According to PET-OMAD-S (machine-learned potential), Cd2Zn2S3Se (space group P3m1) has a bulk modulus B$_{0}$ of 63 GPa.
According to MACE-MPA-0 (machine-learned potential), ScAl$_{2}$ (space group Fd-3m) (same cell size and shape as ErAl$_{2}$) has a bulk modulus B$_{0}$ of 60 GPa.
According to MACE-MPA-0 (machine-learned potential), Co2PtNi (space group Cmmm) has a bulk modulus B$_{0}$ of 221 GPa.
At the PBE+D4 level, Al$_{3}$As$_{2}$Sb (space group I-4m2) shows a bulk modulus B$_{0}$ of 65 GPa.
At the PET-OMat-S (machine-learned potential) level, Hf$_{5}$CN$_{4}$ (space group I4/m) shows a bulk modulus B$_{0}$ of 251 GPa.
According to PET-OMat-S (machine-learned potential), ScWC$_{2}$ (space group P6$_{3}$/mmc) has a bulk modulus B$_{0}$ of 232 GPa.
At the PET-OMAD-S (machine-learned potential) level, HfNb$_{3}$C$_{4}$ (space group P-43m) shows a bulk modulus B$_{0}$ of 193 GPa.
According to PET-OMat-S (machine-learned potential), TiNbNi$_{4}$Al$_{2}$ (space group R-3m) has a bulk modulus B$_{0}$ of 172 GPa.
At the MACE-MPA-0 (machine-learned potential) level, BiFe2AlO6 (space group R3) shows a bulk modulus B$_{0}$ of 155 GPa.
At the PBEsol level, KMgSb (space group P4/nmm) shows a bulk modulus B$_{0}$ of 25 GPa.
According to PBEsol, Mg3P2 (space group P-3m1) has a bulk modulus B$_{0}$ of 64 GPa.
According to PBEsol, CdZn5Se3Te3 (space group P3m1) has a bulk modulus B$_{0}$ of 53 GPa.
At the MACE-MPA-0 (machine-learned potential) level, LuScAl$_{2}$O$_{6}$ (space group P4/mmm) shows a bulk modulus B$_{0}$ of 209 GPa.
At the PET-OMat-S (machine-learned potential) level, ordered TiVSi$_{1.5}$Ge$_{0.5}$ (space group Pm) shows a bulk modulus B$_{0}$ of 149 GPa.
At the PBEsol level, InAl$_{2}$P$_{3}$ (space group P3m1) shows a bulk modulus B$_{0}$ of 80 GPa.
According to PET-OMat-S (machine-learned potential), FeRu (space group Fd-3m) (remark: not the ground state) has a bulk modulus B$_{0}$ of 141 GPa.